DFT results

Compound & Symmetry & System & Functional & Remark & Result \\
\hline
InAlS2 & Cm & on the lattice of InAlSe2 & r2SCAN & - & ⟨dNN⟩ 2.446 Å; avg. NN distance at the S site (2 neighbors) 2.281 Å \\
As₂CrSe₆ & R3, rhombohedral & (0001) plane strained biaxially by +2.4%, remaining dimensions unchanged & rev-vdW-DF2 & - & ⟨dNN⟩ 2.430 Å; shortest As–neighbor distance in the first coordination shell 2.414 Å; longest As bond length in the first coordination shell 2.433 Å \\
Ni₃Pd₃Pt₂ & Pmmm, orthorhombic & at the lattice parameters of Fe₂Pd₃Ni₃ & PBEsol & - & ⟨dNN⟩ 2.547 Å; avg. NN distance at the Pt site (12 neighbors) 2.597 Å \\
Na2Li2MgZnTe4 & Cm & +3.6% uniaxial strain along [010], other dimensions held & HSE06 & - & ⟨dNN⟩ 2.818 Å; shortest Na–neighbor distance in the first coordination shell 3.125 Å; longest Na bond length in the first coordination shell 3.691 Å \\
kesterite Cu2ZnSnSe4 & I-4 & +3% shear strain between [100] and [001] & r2SCAN & - & ⟨dNN⟩ 2.438 Å; shortest Zn–neighbor distance in the first coordination shell 2.456 Å; longest Zn bond length in the first coordination shell 2.472 Å \\
NbPt₂Se₄Te₂ & Cm, monoclinic & uniaxial [010] strain of +1%, laterally clamped & r²SCAN+rVV10 & - & ⟨dNN⟩ 2.551 Å; shortest Se–neighbor distance in the first coordination shell 2.445 Å; longest Se bond length in the first coordination shell 2.674 Å \\
Mn2HgGa & P4/mmm & on the lattice of Mn2ZnGa & PBEsol & - & ⟨dNN⟩ 2.594 Å; avg. NN distance at the Hg site (12 neighbors) 2.623 Å \\
Co₃Mn₂Ni₃Pt₄ & P2/m, monoclinic & (001) plane strained biaxially by +4.5%, remaining dimensions unchanged & PBEsol & - & ⟨dNN⟩ 2.617 Å; shortest Ni–neighbor distance in the first coordination shell 2.605 Å; longest Ni bond length in the first coordination shell 2.775 Å \\
Co₂Ga₅Ru₃ & R3̄m, rhombohedral & at the lattice parameters of Ru₃Co₂Al₅ & PBEsol & - & ⟨dNN⟩ 2.506 Å; average distance from the Ga site to the atoms in its nearest-neighbour shell 2.622 Å \\
Hf5Ru3 & P4/mmm & on the lattice of Ti5Ru3 & r2SCAN & - & ⟨dNN⟩ 2.646 Å; average distance from the Hf site to the atoms in its nearest-neighbour shell 2.860 Å \\
GeSc₂Te₄ & I4̄, tetragonal & at the lattice parameters of GeIn₂Te₄ & HSE06 & - & ⟨dNN⟩ 2.806 Å; avg. NN distance at the Sc site (4 neighbors) 2.797 Å \\
Hf₂NPd & Cmcm, orthorhombic & uniaxial [100] strain of +3%, laterally clamped & r2SCAN & - & ⟨dNN⟩ 2.380 Å; shortest Pd–neighbor distance in the first coordination shell 2.705 Å; longest Pd bond length in the first coordination shell 3.402 Å \\
Ag₂Au₂Pt & Cm, monoclinic & at the lattice parameters of PtCd₂Ag₂ & r2SCAN & - & ⟨dNN⟩ 2.890 Å; avg. NN distance at the Au site (12 neighbors) 2.928 Å \\
lanthanum antimonide & P4/mmm, tetragonal & at the lattice parameters of PuSb & PBEsol & - & ⟨dNN⟩ 3.217 Å; avg. NN distance at the La site (12 neighbors) 3.295 Å \\
MoReS₂Te₂ & Cm, monoclinic & [001]–[010] shear strain: +2.4% & r²SCAN+D3(BJ) & - & ⟨dNN⟩ 2.485 Å; shortest Mo–neighbor distance in the first coordination shell 2.402 Å; longest Mo bond length in the first coordination shell 2.747 Å \\
BiZnSbO & P4/nmm & on the lattice of YZnSbO & r2SCAN & - & ⟨dNN⟩ 2.520 Å; avg. NN distance at the Bi site (4 neighbors) 2.354 Å \\
PtAgCuAl & Pmmm & +1.5% shear strain between [010] and [100] & r2SCAN & - & ⟨dNN⟩ 2.620 Å; shortest Al–neighbor distance in the first coordination shell 2.620 Å; longest Al bond length in the first coordination shell 2.836 Å \\
Mg₂O₈Sb₂Sr & R3̄, rhombohedral & (0001) plane strained biaxially by +2.25%, remaining dimensions unchanged & HSE06 & - & ⟨dNN⟩ 2.005 Å; shortest O–neighbor distance in the first coordination shell 1.851 Å; longest O bond length in the first coordination shell 2.105 Å \\
Sr2CdPBi & P21/m & on the lattice of Sr2ZnPBi & r2SCAN & - & ⟨dNN⟩ 2.706 Å; average distance from the Cd site to the atoms in its nearest-neighbour shell 2.421 Å \\
Bi₂MnO₆ & P3̄1m, trigonal & at the lattice parameters of MgBi₂O₆ & r2SCAN & doubtful: the cell's symmetry or starting geometry may have kept it from a lower structure & ⟨dNN⟩ 2.029 Å; avg. NN distance at the Mn site (6 neighbors) 1.967 Å \\
B₂CZr & R3̄m, rhombohedral & at the lattice parameters of UB₂C & PBEsol & - & ⟨dNN⟩ 1.737 Å; average distance from the Zr site to the atoms in its nearest-neighbour shell 2.658 Å \\
C₉H₇P₃ & P1̄, triclinic & (001) plane strained biaxially by +2%, remaining dimensions unchanged & HSE06+D3 & - & ⟨dNN⟩ 1.234 Å; shortest P–neighbor distance in the first coordination shell 1.543 Å; longest P bond length in the first coordination shell 1.823 Å \\
C3I6 & P-1 & on the lattice of C3Br6 & rVV10 & - & ⟨dNN⟩ 1.921 Å; average distance from the I site to the atoms in its nearest-neighbour shell 2.192 Å \\
ZrSnSe2S2 & P-4 & +2.4% biaxial strain in the (110) plane, other dimensions held & r2SCAN & - & ⟨dNN⟩ 2.471 Å; shortest S–neighbor distance in the first coordination shell 2.410 Å; longest S bond length in the first coordination shell 2.428 Å \\